Computed values

* 2×1-reconstructed (100) face of germanium with each row consisting of identically oriented OH–Ge–Ge–H dimers, band of the O-H stretch of OH bonded to Ge and Hf (one mode per cell) at the reacting site after the step O-H* + HfCl4 → O-HfCl3* + HCl, 1.3 nm² cell: r2SCAN+rVV10 (remark: not checked against measurements; this method's intensities are noisy on Si and Ge, and weak ones by twofold or more; the product may have lower forms) surface-normal component of the infrared intensity per cell 20 km/mol
* α-cristobalite SiO2(101) with 4.9 single silanols per nm², band of the twist of NH2 bonded to Hf and N (mixed with the rock of NH2 bonded to Hf and N; bend of NH bonded to Hf and N; one mode per cell) at the reacting site after the step O-HfCl3* + N2H4 → O-HfCl2(NHNH2)* + HCl (earlier: HfCl4 binds at O-H and loses Cl as HCl), 1.6 nm² cell: rev-vdW-DF2 (remark: not checked against measurements; the product may have lower forms) surface-normal component of the infrared intensity per cell 5.5 km/mol
* hydroxylated m-HfO2(-111) with 2.3 terminal and 2.3 bridging OH groups per nm², band of the O-H stretch of hydrogen-bonded OH bonded to two Hf (3 modes per cell), 1.3 nm² cell: rev-vdW-DF2 (remark: not checked against measurements) surface-normal component of the infrared intensity per cell 110 km/mol
* unpassivated Si(100) reconstructed into asymmetric dimers with p(2×2) periodicity, band of the N-C stretch of CH3 bonded to N (mixed with the rock of CH3 bonded to C; the lower in wavenumber of 2 such; 2 modes per cell) at the reacting site after the step Hf(NEtMe)4 → Hf(NEtMe)3* + NEtMe*, 1.2 nm² cell: r2SCAN+rVV10 (remark: not checked against measurements; this method's intensities are noisy on Si and Ge, and weak ones by twofold or more; the product may have lower forms) surface-normal component of the infrared intensity per cell 7.1 km/mol